- Cr-Ir compound Cr5Ir (P4/mmm, no. 123), +3% biaxial strain in (001), no Poisson relaxation: PBEsol+DMFT maximum long-time d-shell magnetic moment in the paramagnetic phase 0.574 Bohr magnetons, maximum instantaneous local moment of a d shell 2.103 Bohr magnetons, m*/m_band 1.405
- ordered W0.5Mo0.5S1.5Se0.5, nanosheet, ΔL/L_0 = +2% along the in-plane direction orthogonal to a shortest lattice vector, other dimensions clamped: HISS calculated band gap 2.1 eV
- ordered CoGa0.2Al0.8 (P4/mmm, no. 123): LDA DOS near E_F (about ±0.2 eV) 0.511 states/eV per atom
- Sr3AsClBr2 (P4/mmm): r²SCAN electron band mass 0.41 m_e